CuInSeS (space group No. 25), 1 + 1 superlattice | PET-MAD-S 1.6 (machine-learned potential) | B$_{0}$: 64 GPa